Simulation summary

At the RPBE//rev-vdW-DF2 level, CH2N* → HCN* + H* on Mo(321) shows an activation energy from the adsorbed reactant of 0.71 eV.
According to LAK on r2SCAN geometries, 0.781 at.% Bi-substituted Si (Fd-3m, impurity density 3.9×10²⁰ cm⁻³) (periodic array of neutral dopants, at the undoped r2SCAN lattice, no spin-orbit coupling) (remark: the same calculation in HSE06 missed its lab check) has a computed change in E_g on adding as many electrons to the undoped host in jellium of -0.002 eV, an optical effective mass of the undoped host with the same number of electrons added in a jellium background of 0.341 m_e and an unscreened plasma energy ħω_p of the undoped host at the same electron density in jellium of 1.25 eV.